DFT results

DFT-r2SCAN predicts that V₅Sb₄ (I4/m) has a spin stiffness D of 997 meV Å² and an exchange stiffness parameter of 12 pJ/m.
DFT-r2SCAN gives Fr₃Mn₂O₈ (R-3m) a spin stiffness D of 301 meV Å² and an exchange stiffness parameter of 0.44 pJ/m.